PBEsol gives Ca6AgGa5 in Cmmm an elastic Debye temperature of 296.8 K.